DFT results

IrCS4 [P21/c], +1.5% uniaxial strain along [100], other dimensions held | PET-MAD-S 1.6 (machine-learned potential) | strain energy per atom: 1.716 meV atom⁻¹ | uniaxial normal stress (compression negative): 1.994 GPa
In₆P₂AsSb₃ [Pmm2] | PET-OMAD-S (machine-learned potential) | lowest optical-branch frequency at the BZ center (negative for an imaginary mode): 31.71 cm-1
Ba3MnGaO6 [R-3c] | PBE+U | average volume per atom: 15.5 Å³/atom
MgPbSeTe [P3m1] | revPBE | conduction-band effective mass: 0.36 mₑ
BiSbS₃, free-standing 2D crystal, biaxially strained in plane by +0.8% | optB88-vdW (remark: doubtful) | ionization potential: 6.56 eV
NbHf₂N₂ [R3m] | GGA-PBE | unit-cell parameter a: 3.181 Å | length of lattice vector c: 22.96 Å | density: 11.83 g cm⁻³ | mean NN distance: 2.240 Å
PbCu₆Sb [P4/mmm] | MACE-MPA-0 (machine-learned potential) (remark: without LO-TO splitting) | maximum zone-center phonon frequency (no LO-TO splitting): 159 cm-1
L12 Al₃Sc, biaxially strained by +1.5% in the (001) plane | r2SCAN meta-GGA | N(E) within ~0.2 eV of E_F: 0.304 states/eV per atom | Fermi velocity averaged over the Fermi surface: 7.824 10⁵ m/s | strain energy per atom: 4.966 meV atom⁻¹ | average in-plane normal stress (+ tensile, − compressive): 3.022 GPa
Al₂Ta₅C₃ [R-3m], at 16 GPa | r2SCAN meta-GGA | N(E) within ~0.2 eV of E_F: 0.142 states/eV per atom
GeSi₃O₈ [P3] | HSE06@PBE | calculated band-gap energy: 6.72 eV
Sb₂I₂F₁₁ [C2] | vdW-DF2 | enthalpy of formation: -1.91 eV/atom
Nb₂TiN₃ [I4/mmm] | GGA-PBE | average volume per atom: 10.4 Å³/atom
SnSiTe [P4/nmm], +2.4% biaxial strain in the (001) plane | LAK | N(E) within ~0.2 eV of E_F: 0.368 states/eV per atom
tetradymite-type Sb₂SeTe₂, under uniaxial strain of +1.5% in the [11-20] direction | PBE+D3(BJ) | lowest optical-branch frequency at the BZ center (negative for an imaginary mode): 48.83 cm-1
Zn2STe [P3m1], +2.25% shear strain between [1-100] and [11-20] | RPBE+D3 | conduction-band effective mass: 0.12 mₑ
ZrCoO₃ [R3c] | PBE+U (remark: doubtful: the run may have ended in a false, metastable or unconverged electronic or spin state) | largest local spin magnetic moment μ_spin: 2.697 μ_B